Calculated properties

| Formula | Space group | System | Method | Remark | Result |
|---|---|---|---|---|---|
| tetragonal Co1 Pt2 W1 | P4/mmm | - | DFT-PBEsol | not the ground state | formation energy -0.07 eV/atom |
| filled skutterudite CaRu4Sb12 | - | - | DFT (r2SCAN) | doubtful: it includes the strain energy of another functional's geometry | formation energy -0.33 eV/atom |
| rhombohedral Al3 Ga2 P5 | R3m | - | DFT-PBEsol | - | mean electron effective mass 0.34 m_e |
| rhombohedral Pb5 S1 Te4 | R-3m | - | hybrid DFT (HSE06) | - | calculated smallest direct gap 1.079 eV; median energy of the optical transitions 2.581 eV |
| Ti5In2Sn | I4/mmm | - | MS2 | - | density of states within about 0.2 eV of the Fermi level 0.996 states/eV per atom |
| cubic Co4 Re1 Ti1 | F-43m | keeping the TiMnCo4 lattice | DFT (r2SCAN) | - | mean distance to the nearest neighbour 2.480 Å; mean distance from the Re site to its 16 nearest neighbours 2.787 Å |
| trigonal Cr1 Mo1 N3 V1 | P3m1 | keeping the CrVZrN3 lattice | PBEsol+DMFT | - | largest lasting moment of a d shell in the paramagnet 2.125 μB; largest instantaneous moment of a d shell 2.623 μB |
| monoclinic Au2 Ni1 Pd3 Sn8 | Pm | - | DFT (r2SCAN) | - | density 9.525 g/cm³; mean distance to the nearest neighbour 2.707 Å; lattice constant a 7.559 Å; lattice constant b 4.323 Å; lattice constant c 9.537 Å; β of the conventional cell 105.6 ° |
| monoclinic Be4 Cd1 S1 Te6 Zn2 | Cm | - | DFT-PBEsol | - | mean electron effective mass 0.46 m_e |
| trigonal Al1 As2 In3 P2 | P3m1 | - | hybrid DFT (HSE06) | - | formation energy -0.39 eV/atom |
| tetragonal Ag2 Al1 H5 | P4/mmm | - | mBEEF | - | volume 11.5 Å³/atom |
| In1 Se1 | - | 2D sheet | DFT-PBEsol | - | ionization energy 6.01 eV |
| tetragonal Al1 Ga3 In4 P8 | P-4m2 | - | PET-OMat-S (machine-learned potential) | - | formation energy -0.33 eV/atom |
| monoclinic Ge1 Pd1 S3 | C2/m | - | r2SCAN+rVV10 | - | onset of strong absorption (10 per μm) 2.154 eV; reflectance at 589 nm 32.66 %; refractive index at 589 nm 3.622; extinction coefficient at 589 nm 0.389; refractive index at 193 nm 2.214; extinction coefficient at 193 nm 1.493 |
| orthorhombic Cd1 S2 Se3 Zn4 | Imm2 | ε_biax = -1% in the (100) plane | DFT (r2SCAN) | - | volume 22.3 Å³/atom |
| rhombohedral C5 Ti1 V4 | R-3m | ε_biax = -1% in the (0001) plane | PET-OMAD-S (machine-learned potential) | - | energy relative to the unstrained cell 2.938 meV/atom; mean in-plane stress, positive in tension -5.313 GPa |